First-principles data

Calculations on In₃Co₄Y₂ (P3̄m1) with PBEsol+SOC yield an electronic density of states near the Fermi level (within about 0.2 eV) of 0.442 states/eV per atom, a largest local spin magnetic moment μ_spin of 1.063 μ_B and a largest orbital moment magnitude on any atom of 0.063 μ_B.

Calculations on NbCsRb₂O₄ (I4̄2m) (+1.5% shear deformation between [001] and [100]) with PBEsol yield a ⟨dNN⟩ of 2.219 Å, a shortest Cs nearest-neighbour distance of 3.005 Å and a d_max from Cs to its first coordination shell of 3.006 Å.

Calculations on Fe2CoNiGe8 (Immm) with r²SCAN yield a net magnetic moment μ of 0.12 μB per atom.

Calculations on HfSeH₂ (R3m) with HSE06 yield a computed band-gap energy of 1.15 eV.

Calculations on Pd3TeSSe4 (P3m1) (+1% biaxial strain in the (0001) plane) with r2SCAN+D3(BJ) yield a lattice constant a of 3.812 Å, a c of 14.39 Å, a mass per unit volume of 7.291 g/cm3, a ⟨dNN⟩ of 2.535 Å, a shortest Pd nearest-neighbour distance of 2.486 Å and a d_max from Pd to its first coordination shell of 2.626 Å.

Calculations on Li2TlAsS4 (I-42m) (+1.5% biaxial strain in the (100) plane) with DD-r2SCANH yield a computed band-gap energy of 2.78 eV.

With r²SCAN, we obtain for Cs2PbZn2S4 (C2/m) (+0.8% biaxial strain in the (001) plane) a lattice constant a of 16.08 Å, a cell parameter along the b axis of 4.130 Å, a c of 8.132 Å, a mass per unit volume of 4.793 g/cm3, a ⟨dNN⟩ of 2.664 Å and a shortest Pb nearest-neighbour distance of 2.956 Å.

With RPA@r2SCAN, we obtain for B2 TiPt (Pm-3m) an E_f of -0.79 eV/atom.

Calculations on Zn₃Sc₂Si (Fmmm) with HSE06 yield an electronic density of states near the Fermi level (within about 0.4 eV) of 0.439 states/eV per atom.

With HSE06, we obtain for cubic potassium hexabromotellurate(IV) (Fm3̄m) (uniaxial [001] strain of -3%) a mass per unit volume of 3.566 g/cm3, a ⟨dNN⟩ of 2.942 Å, a shortest Br nearest-neighbour distance of 2.687 Å, a d_max from Br to its first coordination shell of 2.699 Å and an average strain perpendicular to the loading direction of 1.157 %.

Calculations on Cr₂YSi₂ (I4/mmm) (+1% (001) biaxial strain) with PBEsol+DMFT yield a maximum long-time d-shell magnetic moment in the paramagnetic phase of 1.532 μ_B, an instantaneous d-shell moment (maximum over sites) of 2.495 μ_B and a mass enhancement m*/m of 2.979.

With LDA, we obtain for InBi3STe5 (Cm) an electron band mass of 0.16 m₀.